{"compound": "RbCoSeCl6", "space_group": "P1", "method": "HSE06", "calculated Eg^dir [eV]": 1.73}
{"compound": "Sr2TeSe", "space_group": "R-3m", "method": "r2SCAN+rVV10", "VB1–VB2 splitting [eV]": 0.00}
{"compound": "NbSc₂Ba₃O₉", "space_group": "P-3m1", "method": "r²SCAN", "modulus of rigidity [GPa]": 83.7, "elastic modulus (E) [GPa]": 211, "Poisson's ratio": 0.26, "calculated density [g cm⁻³]": 5.76, "bulk modulus under hydrostatic loading [GPa]": 146, "elastic anisotropy (universal index)": 0.04}
{"compound": "CaSr₂Cs₃Br₉", "space_group": "P-3m1", "method": "r2SCAN+rVV10", "electron density-of-states effective mass [m0]": 0.36, "effective density of states in the conduction band at room temperature [per cm³]": 5.5e+18, "ΔE to next CB [eV]": 0.47, "hole eff. mass [m0]": 2.1, "hole density-of-states effective mass [m0]": 7.7, "300 K effective density of valence-band states NV [per cm³]": 5.4e+20}
{"compound": "C₁₁H₁₄N₂OS", "space_group": "P-1", "method": "r2SCAN+rVV10", "VB1–VB2 splitting [eV]": 0.01}
{"compound": "ZnNi₆Fe", "space_group": "P4/mmm", "method": "r²SCAN", "nearest-neighbour Fe–Ni distance [Å]": 2.47, "NN Ni–Ni separation [Å]": 2.47, "nearest-neighbour Ni–Zn distance [Å]": 2.50}
{"compound": "SnY₂La", "space_group": "P4/mmm", "method": "r²SCAN", "ħω_p (intraband, unscreened) [eV]": 3.53, "lowest plasmon frequency [eV]": 12.71, "−ε′/ε″ (633 nm)": 0.22, "αs (opaque sample) [%]": 43, "daylight transmittance of a 10 nm film [%]": 30, "bandwidth of hyperbolic dispersion [eV]": 0.00}
{"compound": "SnZnAg", "space_group": "C2/m", "method": "r²SCAN", "reflectance (λ = 450 nm) [%]": 73, "reflectance (λ = 550 nm) [%]": 73, "reflectance (λ = 633 nm) [%]": 74, "reflectance (λ = 650 nm) [%]": 74}
{"compound": "GaRh₂Mg₃Y₃", "space_group": "P-62m", "method": "r²SCAN", "nearest-neighbour Mg–Ga distance [Å]": 2.75, "nearest-neighbour Mg–Rh distance [Å]": 2.79, "nearest-neighbour Y–Rh distance [Å]": 3.01}
{"compound": "GaRh₂Sc", "space_group": "P4/mmm", "method": "r²SCAN", "ħω_p (intraband, unscreened) [eV]": 2.99, "minimum Drude plasma frequency over polarization directions [eV]": 2.55, "lowest plasmon frequency [eV]": 13.15, "interband transition threshold [eV]": 0.33, "αs (opaque sample) [%]": 45, "daylight transmittance of a 10 nm film [%]": 23}
{"compound": "Ca2Pd5Au12", "space_group": "R-3m", "method": "r²SCAN", "atomic volume [Å³/atom]": 18.7}
{"compound": "Mg3TiPt4", "space_group": "Pmma", "method": "r²SCAN", "CIE 1976 lightness": 82, "a* (CIELAB colour)": -2, "CIELAB yellow-blue coordinate b*": 0.00, "chroma C*": 2}